DFT results

Compound	Space group	Case	Theory	Remark	Result
V2Sn2SSe7	Cm	-	rVV10	-	density of states N(E) averaged over approximately EF ± 0.4 eV 0.620 states/eV per atom; spin polarization near the Fermi level 35.81 %; largest local spin magnetic moment μ_spin 0.878 Bohr magnetons
Nb2FeZn	Cmmm	-	vdW-DF-C09	-	density of states N(E) averaged over approximately EF ± 0.4 eV 0.942 states/eV per atom
AuCu6Ga	Amm2	-	BEEF-vdW	-	density of states N(E) averaged over approximately EF ± 0.4 eV 0.275 states/eV per atom
HfTiMoCo	F-43m	-	HISS	-	density of states N(E) averaged over approximately EF ± 0.4 eV 0.433 states/eV per atom
MgCr6P4	P-6m2	-	HISS	-	density of states N(E) averaged over approximately EF ± 0.4 eV 0.256 states/eV per atom; spin polarization near the Fermi level -48.20 %; largest local spin magnetic moment μ_spin 2.537 Bohr magnetons
Ta2Nb2Mn	I4/mmm	-	r²SCAN+SOC	-	density of states N(E) averaged over approximately EF ± 0.4 eV 0.835 states/eV per atom
Ca4Nb4SnGe3	Amm2	-	vdW-DF2	-	density of states N(E) averaged over approximately EF ± 0.4 eV 0.626 states/eV per atom
Cu3In2	P-3m1	V(In)[0] center, simulation box of 45 atoms	HSE06 hybrid DFT	doubtful	density of states N(E) averaged over approximately EF ± 0.4 eV 0.190 states/eV per atom